Calculated properties

## gaseous Cu(acac)(CNMe), name: (acetylacetonato)(methyl isocyanide)copper
ωB97M-V//ωB97X-D3(BJ) results
remark: not checked against measurements; the double hybrid and the other functionals disagree
vertical ionization energy: 7.39 eV
adiabatic ionization energy: 6.89 eV

## m-Hf₀.₅Zr₀.₅O₂ (P21/c), on a (111) polar-phase template at 0% epitaxial strain, in its own energetically favored orientation, one Hf₁₆Zr₁₆O₆₄ quasirandom configuration
r2SCAN+rVV10 results
remark: not checked against measurements; the monoclinic phase is strongly distorted
energy relative to the polar Pca21 film: 47.4 meV per formula unit

## single Zn atom on Se-deficient freestanding monolayer 1T-PtSe₂, with a closest pair of Se atoms removed from the top and bottom surfaces
rev-vdW-DF2 on r2SCAN+rVV10 geometries results
remark: the same calculation in r2SCAN+rVV10 missed its lab check
binding energy (at its deepest site, against the free atom, positive if bound): 1.58 eV
energy relative to the free atom (at the transition state for passing through): -0.91 eV
energy relative to an adatom on the pristine sheet (at its deepest site): -1.60 eV
energy relative to an adatom on the pristine sheet (at the transition state for passing through): -0.93 eV

## pristine surface of amorphous Al₂O₃, surface Al atom (bonded to 4 O; 2.4 Å below the adsorbate-free surface's top heavy atom) beside reacted SiCl4 (split into Cl2Si (on O) and 2 × Cl (on Al)), areal coverage of 0.90 per square nanometer
HSE06 ΔSCF on r2SCAN+rVV10 geometries results
remark: its lab check passed, but had no case like this; one small patch, and a learned potential made the glass; other products may be lower
core-level Al 2p3/2 binding-energy shift (relative to the substrate's own line): 0.65 eV

## gas-phase dissociative ionization e⁻ + CoCp(N2) → CoCp⁺ + N2 + 2 e⁻
ωB97M-V//ωB97X-D3(BJ) results
remark: not checked against measurements
thermochemical threshold energy at 0 K: 7.61 eV

## WCl₂ → WCl + Cl (gas phase)
ωB97M-V//ωB97X-D3(BJ) results
remark: not checked against measurements; a ground state's spin is unsure
bond dissociation energy at 0 K: 4.56 eV

## gaseous Co(NH2)2, name: diamidocobalt
ωB97M-V without VV10//ωB97X-D3(BJ) results
dipole moment: 0.00 D

## amorphous InGaZnO4 (cooled at 270 K/ps), O atom (bonded to 1 In, 1 Ga and 2 Zn; 3.23 Å from the defect) at interstitial H (charge +1; as a hydroxyl; nearest metals In at 2.4 Å, In at 2.6 Å, Zn at 2.8 Å, Zn at 2.8 Å and Ga at 2.8 Å)
r²SCAN results
remark: such values missed their lab check; a learned potential made the glass
quadrupole coupling C_Q of ¹⁷O: -2.59 MHz
field-gradient asymmetry η: 0.84

## 5-coordinate surface site on α-AlF₃(011̄2), reaction Al(HCOO)3* → Al vacancy + Al(HCOO)3(g) at a top Al atom (originally bonded to 5 F), 1.92 nm² surface cell
rev-vdW-DF2//r2SCAN+rVV10 results
remark: not checked against measurements; a state may be metastable
desorption energy of the etch product: 4.33 eV

## gallium(III) antimonide [F4̄3m], Shockley partial with its Burgers vector at 30° to the dislocation line, Burgers vector 1/6⟨112⟩, line along ⟨110⟩, glide plane (111), core structure: glide set, with its core atoms paired along the line, dipole array with cores 21 Å apart
r²SCAN results
remark: the same calculation in HSE06 missed its lab check
highest filled level above the bulk valence band (over both cores, with a bulk gap of 0.42 eV): 0.08 eV
lowest empty level above the bulk valence band (over both cores, with a bulk gap of 0.42 eV): 0.36 eV

## hexagonal lanthanum sesquioxide, Al_La center, charge 0, C3 but nearly C3v symmetry, local vibrational mode: the 3rd highest of 3, mainly a stretch of O-Al
PBEsol at r2SCAN's lattice results
remark: its lab check passed, but had no case like this
harmonic wavenumber: 587 cm-1

## isolated neutral He–Re atom pair, unrestricted formalism, lowest electronic state obtained
scalar-relativistic r2SCAN results
net number of unpaired spins (0.35 Å apart): 3
net number of unpaired spins (0.4 Å apart): 3
net number of unpaired spins (0.45 Å apart): 3
net number of unpaired spins (0.5 Å apart): 1
net number of unpaired spins (0.6 Å apart): 1
net number of unpaired spins (0.7 Å apart): 1

## isolated neutral Cu–Br atom pair, lowest-lying state found, measured from the free-atom dissociation limit
scalar-relativistic MP2 results
remark: not checked against measurements
interaction energy (1.3 Å apart): 21.39 eV
interaction energy (1.4 Å apart): 11.79 eV
interaction energy (1.5 Å apart): 5.610 eV
interaction energy (1.6 Å apart): 1.673 eV
interaction energy (1.8 Å apart): -2.241 eV
interaction energy (2 Å apart): -3.462 eV

## gas-phase dissociative ionization e⁻ + AlMe2(OH2) → AlMe2 + H2O⁺ + 2 e⁻
ωB97M-V//ωB97X-D3(BJ) results
remark: not checked against measurements
thermochemical threshold energy at 0 K: 12.97 eV

## N₂O adsorbed on the hydroxylated anatase TiO₂ (001) surface (4.7 terminal OH nm⁻²), molecular adsorbate, areal density 0.78 nm⁻²
r2SCAN+rVV10 results
remark: the real surface's reconstruction is left out
shortest hydrogen bond (O-H···N, from the surface's H to the acceptor): 2.20 Å
largest change in N-O bond length on adsorption: -0.002 Å
largest change in N-N bond length on adsorption: -0.001 Å

## electron-impact ion-pair formation from gas-phase Mo(C₂H₄)(CO)₅ producing Mo(CO)₅⁻ and C₂H₄⁺
B2GP-PLYP-D3(BJ)//ωB97X-D3(BJ) results
remark: not checked against measurements
thermochemical threshold energy at 0 K: 9.57 eV